First-principles data

## melt-quenched amorphous Al40O60, Pt interstitial defect, mean across sites
HSE06 results
remark: this method failed its lab check; a learned potential made the glass
transition level above valence band (0/-1): 4.80 eV
transition level below conduction band (0/-1): 0.67 eV
transition level above valence band (+2/0): 2.23 eV
transition level below conduction band (+2/0): 3.23 eV

## melt-quenched amorphous S44Si24Ge16Se16
r2SCAN+rVV10 results
remark: a learned potential made the glass
density: 2.75 g/cm³

## melt-quenched amorphous Al2O3-Y2O3-ZrO2 (molar ratio 44.6:33.9:21.4)
r2SCAN+rVV10 results
remark: a learned potential made the glass
Cahill-Pohl minimum thermal conductivity at 300 K: 1.1 W/(m K)
Cahill-Pohl minimum thermal conductivity at high temperature: 1.3 W/(m K)
longitudinal speed of sound: 6.25 km/s
transverse speed of sound: 3.36 km/s

## amorphous Ti85Bi10W5 oxide
r2SCAN+rVV10 results
remark: a learned potential made the glass
Cahill-Pohl minimum thermal conductivity at 300 K: 1.1 W/(m K)
Cahill-Pohl minimum thermal conductivity at high temperature: 1.2 W/(m K)
longitudinal speed of sound: 5.55 km/s
transverse speed of sound: 3.02 km/s

## melt-quenched amorphous HfO2-TiO2-Ta2O5-MgO (molar ratio 77.1:12.5:4.2:6.2)
r2SCAN with HSE06's shift results
remark: a learned potential made the glass
computed Tauc gap: 4.451 eV
refractive index at 633 nm: 2.126

## melt-quenched amorphous O60Sc40, C on the O site
HSE06 results
remark: this method missed its lab check; a learned potential made the glass
standard deviation over sites of the vertical level above valence band (charge +1 to +2): 0.30 eV
standard deviation over sites of the vertical level above valence band (charge +1 to 0): 0.33 eV
standard deviation over sites of the vertical level above valence band (charge 0 to +1): 0.34 eV
standard deviation over sites of the vertical level above valence band (charge -1 to 0): 0.34 eV
standard deviation over sites of the vertical level above valence band (charge -1 to -2): 0.44 eV
standard deviation over sites of the vertical level above valence band (charge -2 to -1): 0.25 eV

## melt-quenched amorphous Si0.76B0.24O0.55N0.89
r2SCAN+rVV10 results
remark: a learned potential made the glass
longitudinal speed of sound: 8.30 km/s
transverse speed of sound: 4.86 km/s

## melt-quenched amorphous Si0.62B0.38O1.1N0.47
r2SCAN+rVV10 results
remark: a learned potential made the glass; the cells have voids
electronic dielectric constant: 2.59
static dielectric constant: 4.72